Within hybrid DFT (HSE06), Ga2Ba3As4 (space group C2/m) is found to have a calculated VBM–CBM gap of 0.2 eV.
Within r²SCAN+rVV10, TmGdH2Cl4 (space group P-6m2) (remark: 4f levels left out) is found to have a calculated VBM–CBM gap of 3.7 eV.
UNd3K3S8 (space group R-3m) was studied in hybrid DFT (HSE06) (remark: 4f levels left out), where its calculated VBM–CBM gap equals 2.6 eV.
half-Heusler PdYSb (space group F-43m) was studied in hybrid DFT (HSE06), where its calculated VBM–CBM gap equals 0.4 eV.
Within hybrid DFT (HSE06), NH4Ho(SO4)2·H2O (space group P2_1/c) (remark: 4f levels left out) is found to have a calculated VBM–CBM gap of 7.6 eV.
BaMn6O12 (space group C2/m) was studied in hybrid DFT (HSE06), where its calculated VBM–CBM gap equals 2.0 eV.
Within hybrid DFT (HSE06), LiNO3 (space group R-3c) is found to have a calculated VBM–CBM gap of 5.2 eV.
AgPbBiCl6 (space group P-31c) was studied in hybrid DFT (HSE06), where its calculated VBM–CBM gap equals 3.7 eV.
Within hybrid DFT (HSE06), Li12Mo5O17 (space group P-1) is found to have a calculated VBM–CBM gap of 1.5 eV.
Np(SeO3)2 (space group P21/c) was studied in r²SCAN+U, where its calculated VBM–CBM gap equals 2.1 eV.
MgCaF4 (space group C2/c) was studied in hybrid DFT (HSE06), where its calculated VBM–CBM gap equals 9.3 eV.
MgIrBr6 (space group C2/m) was studied in hybrid DFT (HSE06), where its calculated VBM–CBM gap equals 0.9 eV.
Within hybrid DFT (HSE06), C6H10CuN2O6S (space group P-1) is found to have a calculated VBM–CBM gap of 3.6 eV.
ZnRuNiTa (space group I-4m2) was studied in DFT (r2SCAN), where its calculated VBM–CBM gap equals 0.0 eV.
Within hybrid DFT (HSE06), double perovskite OsTbBa2O6 (remark: 4f levels left out) is found to have a calculated VBM–CBM gap of 1.9 eV.
CsTlZn2Cl8 (space group R-3) was studied in hybrid DFT (HSE06), where its calculated VBM–CBM gap equals 2.6 eV.
CsH2PO2 (space group Pnma) was studied in hybrid DFT (HSE06), where its calculated VBM–CBM gap equals 6.8 eV.
Within hybrid DFT (HSE06), Hf3La4O12 (space group P-1) is found to have a calculated VBM–CBM gap of 5.3 eV.
Ru2BaAsP (space group I4mm) was studied in hybrid DFT (HSE06), where its calculated VBM–CBM gap equals 0.0 eV.
Within hybrid DFT (HSE06), C15H12FN3O2 (space group P-1) is found to have a calculated VBM–CBM gap of 3.6 eV.
KHfCO7P (space group P2_1) was studied in DFT (r2SCAN), where its calculated VBM–CBM gap equals 5.6 eV.
Ir2Ni (space group C2/m) was studied in hybrid DFT (HSE06), where its calculated VBM–CBM gap equals 0.0 eV.
CsRbBr2 (space group P4/mmm) was studied in hybrid DFT (HSE06), where its calculated VBM–CBM gap equals 5.6 eV.
Within hybrid DFT (HSE06), Cu3BiBa2O6 (space group P4/mmm) is found to have a calculated VBM–CBM gap of 2.1 eV.